{"compound": "Al2O3 (amorphous, 7.2 surface F per nm²)", "system": "surface Al atom (bonded to F and 3 O, and to N of the adsorbate; 1.6 Å below the adsorbate-free surface's top heavy atom) beside intact adsorbed SiH(NMe2)3, adsorbed at a surface density of 0.90 × 10¹⁴ per cm²", "method": "HSE06 ΔSCF on r²SCAN+rVV10 geometries", "remark": "its lab check passed, but had no case like this; one small patch, and a learned potential made the glass; the surface is metastable, as it has a lower form", "Al 2p3/2 BE shift from the substrate signal [eV]": 0.36}